Calculated properties

Within DFT (PBEsol), the (101) facet of AlGa4Co5 (space group P4/mmm, No. 123) (11.1 Å film) is found to have a mean nearest-neighbour distance of 2.414 Å, a film thickness t from the outermost nuclear positions of 10.47 Å and a shortest interatomic contact of 2.347 Å.
The (10-10) facet of MnBa3Sb2O6 (space group P-3m1, No. 164) (10.0 Å film) was studied in DFT (PBEsol), where its mean nearest-neighbour distance equals 2.113 Å, its film thickness t from the outermost nuclear positions equals 9.106 Å and its shortest interatomic contact equals 1.916 Å.
Within r2SCAN meta-GGA, the (110) facet of CrTi2Zr2N5 (space group I4mm, No. 107) (8.7 Å film) (remark: not the ground state) is found to have a mean nearest-neighbour distance of 2.062 Å, a film thickness t from the outermost nuclear positions of 6.846 Å and a shortest interatomic contact of 1.937 Å.
The (100) facet of CoLaGe3 (space group I4mm, No. 107) (4.3 Å film) was studied in r2SCAN meta-GGA, where its mean nearest-neighbour distance equals 2.511 Å, its film thickness t from the outermost nuclear positions equals 2.659 Å and its shortest interatomic contact equals 2.333 Å.
Within DFT (PBEsol), the (100) facet of Pd2CaSiP (space group I4mm, No. 107) (6.2 Å film) is found to have a mean nearest-neighbour distance of 2.462 Å, a film thickness t from the outermost nuclear positions of 4.439 Å and a shortest interatomic contact of 2.257 Å.
Within DFT (PBEsol), a (10-10)-oriented slab of AuCa6Sb2 (about 14 Å thick (on the ordered crystal's own axes), with Ba for the outermost Ca) is found to have a mean nearest-neighbour distance of 3.117 Å, a z_max − z_min of the atomic positions of 13.58 Å and a nearest-neighbour separation between a substitutional atom and the host film of 3.247 Å.
Within r2SCAN meta-GGA, the (001) facet of Ag8Rh (space group I4/mmm, No. 139) (4.1 Å film) is found to have a mean nearest-neighbour distance of 2.766 Å, a film thickness t from the outermost nuclear positions of 2.155 Å and a shortest interatomic contact of 2.732 Å.
Within DFT (PBEsol), the (11-20) facet of CoIrSrO6 (space group P312, No. 149) (10.1 Å film) is found to have a mean nearest-neighbour distance of 1.880 Å, a film thickness t from the outermost nuclear positions of 9.868 Å and a shortest interatomic contact of 1.659 Å.
Within r2SCAN meta-GGA, the (101) facet of SnPt4 (space group I4/m, No. 87) (10.2 Å film) is found to have a mean nearest-neighbour distance of 2.625 Å, a film thickness t from the outermost nuclear positions of 8.788 Å and a shortest interatomic contact of 2.534 Å.
Within r2SCAN meta-GGA, the (010) facet of Ga5InMg6 (space group C2/m, No. 12) (19.3 Å film) is found to have a mean nearest-neighbour distance of 2.909 Å, a film thickness t from the outermost nuclear positions of 17.52 Å and a shortest interatomic contact of 2.858 Å.
The (110) facet of Ca2Ge3O8 (space group C2/m, No. 12) (5.1 Å film) was studied in HSE06 hybrid DFT, where its mean nearest-neighbour distance equals 1.833 Å, its film thickness t from the outermost nuclear positions equals 4.927 Å and its shortest interatomic contact equals 1.692 Å.
Within r2SCAN meta-GGA, the (11-20) surface of SrLaPd2As2 (space group P-3m1) (6.5 Å film) is found to have a mean nearest-neighbour distance of 2.683 Å, a film thickness t from the outermost nuclear positions of 4.529 Å and a shortest interatomic contact of 2.453 Å.
Within r2SCAN meta-GGA, the (100) facet of Y5SbBi4 (space group Immm, No. 71) (8.8 Å film) is found to have a mean nearest-neighbour distance of 3.065 Å, a film thickness t from the outermost nuclear positions of 7.117 Å and a shortest interatomic contact of 2.976 Å.
Within r2SCAN meta-GGA, the (001) facet of RhMg2Sr (space group Cmcm, No. 63) (4.0 Å film) is found to have a mean nearest-neighbour distance of 2.734 Å, a film thickness t from the outermost nuclear positions of 2.965 Å and a shortest interatomic contact of 2.652 Å.
The (110) facet of Co2NbMg (space group P4/mmm, No. 123) (8.6 Å film) was studied in DFT (PBEsol), where its mean nearest-neighbour distance equals 2.485 Å, its film thickness t from the outermost nuclear positions equals 6.784 Å and its shortest interatomic contact equals 2.356 Å.
Within r2SCAN meta-GGA, the (0001) facet of rhombohedral Ni3Se2 (4.7 Å film) is found to have a mean nearest-neighbour distance of 2.331 Å, a film thickness t from the outermost nuclear positions of 3.754 Å and a shortest interatomic contact of 2.326 Å.
Within r2SCAN meta-GGA, the (100) surface of LaIr2GaGe (space group P4/nmm) (8.4 Å film) is found to have a mean nearest-neighbour distance of 2.592 Å, a film thickness t from the outermost nuclear positions of 6.752 Å and a shortest interatomic contact of 2.427 Å.
The (100) facet of Ag2TeI4 (space group I4/m, No. 87) (4.0 Å film) was studied in r2SCAN meta-GGA, where its mean nearest-neighbour distance equals 2.802 Å, its film thickness t from the outermost nuclear positions equals 2.569 Å and its shortest interatomic contact equals 2.749 Å.
Within r2SCAN meta-GGA, the (0001) facet of Al2Ti6O (space group P-3m1, No. 164) (18.5 Å film) is found to have a mean nearest-neighbour distance of 2.255 Å, a film thickness t from the outermost nuclear positions of 16.60 Å and a shortest interatomic contact of 2.072 Å.
Within DFT (PBEsol), a (110)-oriented slab of AlPt2Ti (about 8 Å thick, with Ga for the outermost Al) is found to have a mean nearest-neighbour distance of 2.616 Å, a z_max − z_min of the atomic positions of 6.736 Å and a nearest-neighbour separation between a substitutional atom and the host film of 2.616 Å.
Within r2SCAN meta-GGA, the (101) facet of Al3Pd2Nb (space group P4/mmm, No. 123) (8.5 Å film) is found to have a mean nearest-neighbour distance of 2.577 Å, a film thickness t from the outermost nuclear positions of 7.455 Å and a shortest interatomic contact of 2.499 Å.
The (10-10) surface of CrGe (space group P6/mmm) (10.0 Å film) was studied in r2SCAN meta-GGA, where its mean nearest-neighbour distance equals 2.398 Å, its film thickness t from the outermost nuclear positions equals 8.703 Å and its shortest interatomic contact equals 2.299 Å.
The (110) facet of Sn4CdTe5 (space group I4, No. 79) (13.9 Å film) was studied in r2SCAN meta-GGA, where its mean nearest-neighbour distance equals 2.963 Å, its film thickness t from the outermost nuclear positions equals 12.17 Å and its shortest interatomic contact equals 2.887 Å.
Within HSE06 hybrid DFT, the (11-20) surface of Al5As3Sb2 (space group R3m) (6.2 Å film) is found to have a mean nearest-neighbour distance of 2.486 Å, a film thickness t from the outermost nuclear positions of 4.915 Å and a shortest interatomic contact of 2.421 Å.